DFT results

optB88-vdW//rev-vdW-DF2 gives a (01-12)-oriented surface of Ni2Al3 (P-3m1) (axes: 4.0 × 4.0 × 4.9 Å) (remark: not checked against measurements) an E_surf of 1.86 J/m2.

r²SCAN on r²SCAN+rVV10 geometries gives one NH3 molecule in amorphous SiO2 of low density (at one cell's bottleneck, in a ring of 9 Si and 9 O atoms, centred 2.26 Å from the nearest atom of the undisturbed glass, closest contact H to O 2.16 Å) (remark: not checked against measurements; the glass is a bond-switching model; a lower path may be missing) a permeation activation energy E_P (maximum along the most favorable pathway through the glass, measured from the free gas) of 0.40 eV and a diffusion barrier (highest point on the lowest-barrier path through the glass, relative to the lowest-energy site) of 0.95 eV.

r²SCAN ΔSCF predicts that an O atom (neighbours Ga at 1.88 Å (which has 4 O), Zn at 2.06 Å (4 O), In at 2.15 Å (6 O), In at 2.44 Å (6 O)) in amorphous In-Ga-Zn oxide (In:Ga:Zn = 1:1:2) (defect-free, quenched sample 5) (remark: not checked against measurements; a learned potential made the glass) has an oxygen 1s core-level binding energy minus its mean value in the film without defects of 0.11 eV.

transition-state theory on rev-vdW-DF2//r²SCAN+rVV10 predicts that diethylzinc adsorbed on bare (110) face of molybdenum (slab cell with a surface area of 1.12 nm²) (remark: this method missed its lab check on desorption) has an Arrhenius activation energy for molecular desorption (250 °C) of 1.64 eV, a log10 of the rate constant for non-dissociative desorption in s⁻¹ at 150 °C of -2.4, a log10 of the rate constant for non-dissociative desorption in s⁻¹ at 250 °C of 1.4, a log10 of the rate constant for non-dissociative desorption in s⁻¹ at 350 °C of 3.9 and a log10 of the rate constant for non-dissociative desorption in s⁻¹ at 450 °C of 5.7.

ωB97M-V//ωB97X-D3(BJ) predicts that the gas-phase dissociation Ti(NMe2)2(OH)2⁻ → Ti(NMe2)(OH)2 + NMe2⁻ (remark: not checked against measurements) has a dissociation energy at 0 K of 2.93 eV.

RPBE predicts that Ir (Fm-3m) (P = 8 GPa, hydrostatic and constant) has an a of 3.856 Å.

DD-PBE0 on HSE06 geometries predicts that the Ge_Si-C_N associate in beta-Si3N4 (charge 0, spin 1/2, on the N site with 3 Si at a mean 1.73 Å, about Cs symmetry, nucleus: N with 3 Si at 1.74 to 1.75 Å, 2.84 Å from the atom with the most spin, mean of 2 alike) has a ¹⁴N Fermi contact hyperfine constant of 7.49 MHz, a ¹⁴N anisotropic hyperfine constant b (A∥ = a + 2b) of 3.50 MHz, a quadrupolar coupling constant C_Q for nitrogen-14 of -1.95 MHz and a local spin population from Voronoi analysis of 0.062 electrons.

RPBE at r²SCAN's lattice gives N_i in 4H-SiC (4H polytype, charge 0, Cs symmetry, local vibrational mode: the 2nd highest of 4, mostly of atoms other than the defect's N) a harmonic wavenumber ν̃ of 1031 cm⁻¹.

HSE06 on r²SCAN geometries gives an O atom (bonded to 3 In; 3.04 Å from the defect) at an O vacancy (charge +2; the missing O was bonded to 3 In; nearest metals In at 2.2 Å, In at 2.5 Å, Ga at 2.7 Å, Zn at 2.7 Å and Zn at 2.8 Å) in In-Ga-Zn oxide (amorphous, 2:1:1 metal atomic ratio) (remark: such values missed their lab check; a learned potential made the glass; includes a lasting rearrangement of the glass) a ¹⁷O quadrupolar coupling constant C_Q of 4.48 MHz.

GGA-PBEsol predicts that the band of the antisymmetric Si-C stretch of CH3 bonded to Si (mixed with the rock of CH3 bonded to Si; one mode per cell) at the reacting site after the step O-H* + SiMe3(NMe2) → O-SiMe3* + HNMe2 on OH-terminated monoclinic ZrO2(-111) (4.5 bridging OH nm⁻²) (A_cell = 1.3 nm²) (remark: not checked against measurements; the product may have lower forms) has an absolute IR intensity A per cell (E-field perpendicular to the surface) of 0.1 km/mol.

r²SCAN gives an O atom (bonded to 2 In and 2 Ga; 3.20 Å from the defect) at interstitial H (charge -1; as H on metal; nearest metals In at 1.8 Å, In at 2.8 Å, Zn at 3.1 Å, Ga at 3.1 Å and Zn at 3.3 Å) in amorphous phase of InGaZnO4 (270 K/ps quench) (remark: such values missed their lab check; a learned potential made the glass; usually not the lowest form at this charge) a ¹⁷O quadrupolar coupling constant C_Q of 3.25 MHz and an EFG asymmetry parameter η of 0.87.

HISS gives an O vacancy with added F near the interface of amorphous Al2O3 on amorphous InGaZnO4 (6.4 Å into the amorphous InGaZnO4 from interface 1) (remark: one site in one model; the defect moves or rebonds away from this site; a lower structure may be missing; not checked against measurements) a ΔE of the passivation reaction with F2 molecules as reference, E_F = midgap of a-InGaZnO4 (ΔE < 0 exothermic) of -2.33 eV and an E_reaction (passivation by HF, −1/2 H2) at E_F = E_midgap of a-InGaZnO4, negative for exothermic of 0.71 eV.

B2GP-PLYP-D3(BJ)//ωB97X-D3(BJ) predicts that the gas-phase dissociative electron attachment e⁻ + SeH(OMe) → Se(OMe) + H⁻ (remark: not checked against measurements) has a 0 K thermochemical threshold energy of 2.34 eV.

a collision-limit estimate on r²SCAN-D4//PBE0-D3(BJ) with Lindemann falloff gives the gas-phase reaction CH3NNH → CH3NN + H (remark: not checked against measurements) an upper-limit log10 k (k in s⁻¹) at 300 °C with 100 Pa of N2 as bath gas of -8.6.

detailed balance with unit sticking on RPBE//rev-vdW-DF2 predicts that WOF3 on Si-terminated tetragonal WSi2(112) (remark: the same calculation in rev-vdW-DF2 missed its lab check on binding energies; some starts fell apart, so it may be short-lived) has a log10 of the rate constant for desorption in s⁻¹ at 200 °C of -3.6, a log10 of the rate constant for desorption in s⁻¹ at 300 °C of 0.3 and a log10 of the rate constant for desorption in s⁻¹ at 400 °C of 3.0.

ωB97M-V//ωB97X-D3(BJ) predicts that gaseous CF2I⁺ (cation of: difluoroiodomethyl radical) has a GS spin multiplicity of 1.